Simulation summary

Calculations on the gas-phase reaction LaCl2(NCO) → LaCl2 + NCO with a collision-limit estimate on CCSD(T)//PBE0-D3(BJ) (remark: not checked against measurements) yield an upper limit of log10 k∞ (k∞ in s⁻¹) at 200 °C of -38.1, an upper limit of log10 k∞ (k∞ in s⁻¹) at 300 °C of -28.3 and an upper limit of log10 k∞ (k∞ in s⁻¹) at 400 °C of -21.4.